Simulation summary

crystal & symmetry & case & method & remark & result \\
\hline
niobium germanium carbide MAX phase & P6$_{3}$/mmc & - & r²SCAN & - & electronic density of states near the Fermi level (within about 0.2 eV) 0.336 states/eV per atom \\
MgPt2Si & I4/mmm & - & SCAN+rVV10 & - & electronic density of states near the Fermi level (within about 0.2 eV) 0.507 states/eV per atom; Fermi-surface average of v$_{F}$ 4.859 10⁵ m/s \\
CaPdTe & P-6m2 & cell parameters taken from SrPdTe & vdW-DF3-opt1 & - & electronic density of states near the Fermi level (within about 0.2 eV) 0.232 states/eV per atom; Fermi-surface average of v$_{F}$ 3.925 10⁵ m/s \\
GeSi$_{8}$C & R3m & (10-10) in-plane biaxial strain of +1.5% & r²SCAN+SOC & - & electronic density of states near the Fermi level (within about 0.2 eV) 0.040 states/eV per atom; ΔE vs. the undeformed cell 5.630 meV atom⁻¹; ⟨σ$_{∥}$⟩ (tension positive) 3.238 GPa \\
Ti6AgGe & P-6m2 & - & r²SCAN+SOC & doubtful: the average over energy may be far from the value at the Fermi level itself, and can even change the other way & electronic density of states near the Fermi level (within about 0.2 eV) 1.048 states/eV per atom \\
NbMoSe$_{3}$Te & P3m1 & under biaxial strain of -3% in the (0001) plane, other dimensions fixed & DFT-LDA & - & electronic density of states near the Fermi level (within about 0.2 eV) 0.532 states/eV per atom \\
ZrHfAlC & P-3m1 & - & BEEF-vdW & - & electronic density of states near the Fermi level (within about 0.2 eV) 0.330 states/eV per atom \\
SnGe$_{4}$C & I-4m2 & pressure: 3 GPa & mBEEF & - & electronic density of states near the Fermi level (within about 0.2 eV) 0.164 states/eV per atom \\
Ca3AuSn2 & P4/mmm & - & optB86b-vdW & - & electronic density of states near the Fermi level (within about 0.2 eV) 0.476 states/eV per atom \\
TiNbMoCu & F-43m & +1% biaxial strain in the (001) plane & r²SCAN & - & electronic density of states near the Fermi level (within about 0.2 eV) 0.947 states/eV per atom; Fermi-surface average of v$_{F}$ 3.441 10⁵ m/s; ΔE vs. the undeformed cell 1.537 meV atom⁻¹; ⟨σ$_{∥}$⟩ (tension positive) 1.797 GPa \\
CrCoNi$_{2}$ & P4/mmm & - & MS-PBEl & - & electronic density of states near the Fermi level (within about 0.2 eV) 0.869 states/eV per atom; Fermi-surface average of v$_{F}$ 2.950 10⁵ m/s; spin polarization near the Fermi level 46.90 %; largest on-site spin moment 2.117 μB \\
In3GaP2Sb2 & C2/m & on the lattice of In3GaAs2Sb2 & DFT-LDA & - & electronic density of states near the Fermi level (within about 0.2 eV) 0.514 states/eV per atom \\